DFT results

1. Zr4Nb3 in I4/mmm, on the lattice of Ta4Nb3: PET-OMat-S (machine-learned potential) lowest optical phonon frequency at Γ (imaginary shown as negative) 47.52 cm⁻¹